First-principles data

HSE06 predicts that NaCuMgSnSe4 (I-4) has a heat of formation of -0.79 eV/atom.

r2SCAN+rVV10 predicts that InScYb₂O (No. 123) has a heat of formation of -1.67 eV/atom.

r2SCAN+rVV10 gives AlZnNiLa (No. 160) a heat of formation of -0.43 eV/atom.

SG4 gives Pd₂Ca₂Si (No. 71) (remark: doubtful: it includes the strain energy of another functional's geometry) a heat of formation of -0.74 eV/atom.

r2SCAN+rVV10 predicts that VLuO₄ (No. 63) has a heat of formation of -3.20 eV/atom.

PET-OMat-S (machine-learned potential) gives AlW₂V₃ (No. 123) a heat of formation of -0.12 eV/atom.

PBEsol gives BaNbNO2 (P4mm) a heat of formation of -2.35 eV/atom.

MS0 predicts that GaAgTe₂ (No. 160) has a heat of formation of -0.20 eV/atom. Experimentally, GaAgTe2 (I-42d) has a formation enthalpy of -119.6 kJ/mol (298 K, EMF).

HSE06 predicts that Co2PtNiAl2 (P4mm) (remark: doubtful: the cell isn't fully relaxed) has a heat of formation of -0.45 eV/atom.

MS-PBEl gives L12 Pt₃Ti (No. 221) a heat of formation of -0.96 eV/atom.

PBEsol predicts that GaB₃Sb₄ (No. 25) has a heat of formation of 0.34 eV/atom.

rVV10 predicts that CdPSe₃ (No. 148) has a heat of formation of -0.28 eV/atom.

RPA@r2SCAN gives VH (No. 66) a heat of formation of -0.16 eV/atom.

PBEsol gives ordered Sr₂OI₀.₅Br₁.₅ (No. 8) a heat of formation of -2.48 eV/atom.

r2SCAN gives TeO2 (Ima2) a heat of formation of -1.09 eV/atom. In the lab, TeO2 (P41212) shows a formation enthalpy of -322.6 kJ/mol (298 K).

PBEsol gives In₄BPSb₄ (No. 160) a heat of formation of 0.30 eV/atom.